DFT results

[PBEsol] Ta-substituted (112)[11̄0] STGB (Si site) of C11b MoSi₂, 1.22 solute atoms per nm² (remark: not checked against measurements): segregation energy from the same sort of site in bulk MoSi2 (negative if bound) (most stable site) = -2.27 eV